| crystal | case | theory | result |
|---|---|---|---|
| P at the [0001] Σ13 (314̄0) symmetric tilt grain boundary in hcp Ru | most favorable segregation site, 1 solute per 0.83 nm² | DFT (r2SCAN) | nearest Ru neighbour distance from the P solute 2.34 Å; net Bader charge of the P solute -0.34 e; site volume of the P solute from Voronoi tessellation 12.9 Å³ |
| P substituting for Al at the Σ5 (310)[001] symmetric tilt grain boundary in CsCl-type RuAl | most stable site, one solute atom per 0.84 nm² | DFT (r2SCAN) | nearest Ru neighbour distance from the P solute 2.29 Å; nearest Al neighbour distance from the P solute 2.80 Å; net Bader charge of the P solute -0.31 e; site volume of the P solute from Voronoi tessellation 12.0 Å³ |